{"formula": "BaLaCoO4", "sg": "Cmmm", "xc": "r²SCAN", "formation energy per atom [eV atom⁻¹]": -2.64}
{"formula": "TlCo2F6", "sg": "Imma", "xc": "r2SCAN+U", "formation energy per atom [eV atom⁻¹]": -2.19}
{"formula": "Li5BiI4", "sg": "P21/m", "xc": "r2SCAN+D4", "formation energy per atom [eV atom⁻¹]": -1.12}
{"formula": "AgPtF6", "sg": "Cmcm", "xc": "r²SCAN", "formation energy per atom [eV atom⁻¹]": -1.45}
{"formula": "MgGa2SiN4", "sg": "Cmc21", "xc": "PBE", "formation energy per atom [eV atom⁻¹]": -0.75}
{"formula": "ordered Ba2NbW0.5Mo0.5O6", "sg": "I41/amd", "xc": "r²SCAN", "formation energy per atom [eV atom⁻¹]": -2.90}
{"formula": "N2S3Cl2", "sg": "P21", "xc": "r2SCAN+D4", "formation energy per atom [eV atom⁻¹]": 0.17}
{"formula": "SrRu2Si2", "sg": "Fddd", "xc": "r²SCAN", "formation energy per atom [eV atom⁻¹]": -0.76}